1. Cu₂ZnSnTe₂Se₂ (31-1) (space group C2): r2SCAN surface energy 0.4 J/m²
2. KNaSiF6 (space group Pnma), (001) surface: r2SCAN+rVV10 (remark: the crystal distorts in a learned potential) semilocal electron affinity 0.01 eV, semilocal ionisation energy 8.28 eV